Calculated properties

| Crystal | Symmetry | Case | Method | Remark | Result |
|---|---|---|---|---|---|
| the gas-phase protolysis ZrCl4 + CH3CH2OH → Zr(CH3CH2O)Cl3 + HCl | - | - | transition-state theory with Eckart tunneling on ωB97M-V//ωB97X-D3(BJ) | this method missed its lab check on rates | log10(k∞/cm³ molecule⁻¹ s⁻¹) at 100 °C -13.8; log10(k∞/cm³ molecule⁻¹ s⁻¹) at 200 °C -13.9; log10(k∞/cm³ molecule⁻¹ s⁻¹) at 300 °C -13.9; log10(k∞/cm³ molecule⁻¹ s⁻¹) at 400 °C -13.9 |
| gaseous Al(SiMe3)Cl2 | - | name: dichloro(trimethylsilyl)aluminium | G0W0@ωB97X-D3(BJ)//ωB97X-D3(BJ) | not checked against measurements | negative of the energy of occupied level 14 relative to vacuum, counted from the highest, degenerate levels grouped 23.2 eV; negative of the energy of occupied level 15 relative to vacuum, counted from the highest, degenerate levels grouped 24.8 eV |
| the reaction HfCp(NH)Cl* → Hf(NH)Cl* + (Cp)* on Hf/N-terminated HfN(100) | - | - | harmonic transition-state theory on optB88-vdW//rev-vdW-DF2 | the same calculation in rev-vdW-DF2 missed its lab check on barriers; the barrier may be too low, as DFT didn't follow the whole path; a much lower path may exist; DFT didn't follow the whole path | log10 of the forward rate coefficient in s⁻¹ at 200 °C -0.8; log10 of the forward rate coefficient in s⁻¹ at 300 °C 1.7; log10 of the forward rate coefficient in s⁻¹ at 400 °C 3.4; log10(k_rev/s⁻¹) at 300 °C, per site at unit coverages 3.6 |
| C on O's site with added H near the interface of amorphous HfO2 on amorphous InGa3Zn2O8 | - | 1.9 Å into the amorphous InGa3Zn2O8 from interface 1 | HISS | one site in one model; a metastable level in HSE06; the same calculation in HSE06 missed its lab check | 0/-1 trap level above the valence band edge of amorphous InGa3Zn2O8 2.70 eV |
| atomic Cu on the Al-terminated (001) facet of θ-CuAl2 pre-dosed with 19.2 H per nm² | - | A = 1.46 nm² | RPBE//rev-vdW-DF2 | the same calculation in rev-vdW-DF2 missed its lab check on clean surfaces | E_form relative to bulk Cu -0.24 eV |
| O2CH⁻ formation from SnCl3(O2CH) by gas-phase DEA with loss of neutral SnCl3 | - | - | CCSD(T)//ωB97X-D3(BJ) | not checked against measurements | minimum energy thermochemically required for the reaction at 0 K 0.26 eV |
| HCOOH* → CHOH* + O* on Ru(0001) with 1.3 nm⁻² of preadsorbed 1,3-cyclohexadiene | - | 1.59 nm² cell, chd: 1,3-cyclohexadiene | harmonic transition-state theory on optB88-vdW//rev-vdW-DF2 | the same calculation in rev-vdW-DF2 missed its lab check on clean surfaces' barriers; an adsorbed state may be short-lived; the search may have missed a lower arrangement of the layer | log10(k_rev/s⁻¹) at 300 °C, per site at unit coverages 2.3 |
| HfB2 | P6/mmm | added Sn atom, having taken the site of one B, which it pushed off | r²SCAN | - | atomic magnetic moment of tin 0 Bohr magnetons; trace of the relaxation volume tensor 32.5 Å³; minimum Sn-B distance 2.11 Å; minimum Sn-Hf distance 2.65 Å |
| CH2C(O)CHC(O)O(a) → CHC(O)CHC(O)O(a) + H(a) on the Pt(111) facet | - | - | RPBE//rev-vdW-DF2 | not checked against measurements | reaction energy for separately adsorbed reactants and products 0.46 eV |
| WC (tungsten carbide) | P-6m2, no. 187 | WC-type, equibiaxial tensile strain in the (10-10) plane, relaxed along the plane normal | RPBE | not checked against measurements; in r2SCAN an instability sets in before the peak | theoretical biaxial strength at the first true-stress peak 63.2 GPa; nominal equibiaxial strain at the stress maximum 16 % |
| otherwise Cl-covered Ge(001) with a (2×1) reconstruction | - | reaction GeCl4(g) → GeCl3* + Cl* (dissociative adsorption) at the two atoms of one dimer (bare Ge and bare Ge), surface supercell of 2.56 nm² | r²SCAN+rVV10 | not checked against measurements | E_ads of the unreacted molecule (negative = bound) -0.67 eV; reaction energy from separated reactants to product -1.86 eV |
| amorphous Ga-Zn-O with Ga:Zn = 1:2 | - | O atom (neighbours Zn at 1.83 Å (which has 3 O), Zn at 1.90 Å (4 O), Zn at 1.98 Å (4 O); 2.98 Å from the defect) at an O vacancy (charge +2; the missing O was bonded to 4 Zn; nearest metals Zn at 1.9 Å, Zn at 2.1 Å, Zn at 2.4 Å, Zn at 3.0 Å and Zn at 3.3 Å) | r²SCAN with a full core hole | such values missed their lab check; a learned potential made the glass | shift in the O K-edge absorption threshold with respect to the same atom without the defect -0.58 eV; ΔE_centroid (O K-edge XAS, relative to the same atom without the defect) -0.02 eV |